First-principles data

formula & symmetry & theory & result \\
\hline
La3Rh4P4 & Immm & r²SCAN & interband ε2 (3 eV) 14; interband ε2 (5 eV) 8.7 \\
Al2IrV & Fm-3m, cubic & r²SCAN & interband ε2 (3 eV) 12; interband ε2 (5 eV) 10 \\
Li2SrZn2Ge2 & R-3m & r²SCAN & interband ε2 (0.5 eV) 7.1; interband ε2 (0.75 eV) 3.2; interband ε2 (1 eV) 3.8; interband ε2 (1.25 eV) 11; interband ε2 (1.5 eV) 9.6; interband ε2 (2 eV) 12 \\
Sn3AuNa2 & P63/mmc, hexagonal & r²SCAN & interband ε2 (3 eV) 19; interband ε2 (5 eV) 4.5 \\
Ba2Zn3Al & Fmmm & r²SCAN & interband ε2 (3 eV) 6.1; interband ε2 (5 eV) 5.1 \\
ZnGaAl14 & Amm2 & r²SCAN & interband ε2 (3 eV) 5.9; interband ε2 (5 eV) 1.2 \\
YLaSe2 & R3m, rhombohedral & r²SCAN+rVV10 & interband ε2 (0.5 eV) 18; interband ε2 (0.75 eV) 55; interband ε2 (1 eV) 44; interband ε2 (1.25 eV) 26; interband ε2 (1.5 eV) 11; interband ε2 (2 eV) 4.0 \\
Zn2Pd3 & P4/mmm, tetragonal & r²SCAN & interband ε2 (3 eV) 10; interband ε2 (5 eV) 5.8 \\
ZnAu2GeTe4 & I-42m & r²SCAN+rVV10 & interband ε2 (0.5 eV) 17; interband ε2 (0.75 eV) 12; interband ε2 (1 eV) 11; interband ε2 (1.25 eV) 9.3; interband ε2 (1.5 eV) 6.1; interband ε2 (2 eV) 5.0 \\
La4Ag & I4/mmm & r²SCAN & interband ε2 (3 eV) 8.4; interband ε2 (5 eV) 3.6 \\
InZr2Y & P4/mmm, tetragonal & r²SCAN & interband ε2 (0.5 eV) 60; interband ε2 (0.75 eV) 48; interband ε2 (1 eV) 39; interband ε2 (1.25 eV) 36; interband ε2 (1.5 eV) 35; interband ε2 (2 eV) 22 \\
AuAgBaSb2 & I-4m2, tetragonal & r²SCAN+rVV10 & interband ε2 (0.5 eV) 17; interband ε2 (0.75 eV) 16; interband ε2 (1 eV) 17; interband ε2 (1.25 eV) 25; interband ε2 (1.5 eV) 22; interband ε2 (2 eV) 16 \\
SnMgSrBa & F-43m, cubic & r²SCAN & interband ε2 (3 eV) 6.5; interband ε2 (5 eV) 3.7 \\
LaGaAl & P-6m2 & r²SCAN & interband ε2 (3 eV) 14; interband ε2 (5 eV) 8.6 \\
Y2Pd3GaSn4 & P-4m2 & r²SCAN & interband ε2 (3 eV) 15; interband ε2 (5 eV) 7.7 \\
Y6SbP2Se3 & C2/m, monoclinic & r²SCAN & interband ε2 (3 eV) 6.4; interband ε2 (5 eV) 8.1 \\
In5Mg5Ba2 & Pmmm, orthorhombic & r²SCAN & interband ε2 (3 eV) 11; interband ε2 (5 eV) 2.6 \\
Pt9Ti2Hf & P4/mmm, tetragonal & r²SCAN & interband ε2 (0.5 eV) 18; interband ε2 (0.75 eV) 19; interband ε2 (1 eV) 34; interband ε2 (1.25 eV) 30; interband ε2 (1.5 eV) 26; interband ε2 (2 eV) 42 \\
Mg2LaCa & P4/mmm, tetragonal & r²SCAN & interband ε2 (3 eV) 7.9; interband ε2 (5 eV) 4.0 \\
CoFeN2 & R3m & r²SCAN & interband ε2 (3 eV) 14; interband ε2 (5 eV) 4.5 \\
Ni2SrP4 & Fddd, orthorhombic & r²SCAN & interband ε2 (3 eV) 12; interband ε2 (5 eV) 7.7 \\
SnZrHfC & P-3m1, trigonal & r²SCAN & interband ε2 (0.5 eV) 21; interband ε2 (0.75 eV) 27; interband ε2 (1 eV) 23; interband ε2 (1.25 eV) 18; interband ε2 (1.5 eV) 17; interband ε2 (2 eV) 16 \\
InTe3 & Cmcm & r²SCAN+rVV10 & interband ε2 (3 eV) 13; interband ε2 (5 eV) 4.3 \\
Pt3Pd2Sr & P6/mmm, hexagonal & r²SCAN & interband ε2 (3 eV) 11; interband ε2 (5 eV) 4.4 \\